Calculated properties

ZrSi2 in Cmcm, Re migration by the interstitial mechanism, axes c < a < b
functional: r2SCAN
remark: not checked against measurements
migration energy in the (010) plane: 3.85 eV
upper bound on the barrier to 3D long-range migration, Em: 6.30 eV
formation energy of the highest transition state for Re migration, referenced to bulk Re: 4.31 eV